Calculated properties

At the ωB97X-D3(BJ) level, the reactant complex of the gas-phase reaction Hf(CH3)2Cp2 + Si(OH)(CH3)(OSiH3)2 → Hf(OSi(CH3)(OSiH3)2)(CH3)Cp2 + CH4 (singlet; second reactant: a molecular model of a silanol beside a methyl; surface modeled: a low-k organosilicate) shows a d(Hf–C) for the bond broken by the reaction of 2.27 Å, a Hf-C Mayer bond order (bond broken by the reaction) of 0.99, a d(H–O) for the bond broken by the reaction of 0.97 Å, a H-O Mayer bond order (bond broken by the reaction) of 0.86, a Hf–O distance (bond formed in the reaction) of 4.02 Å and a Hf-O MBO (bond formed on reaction) of 0.00.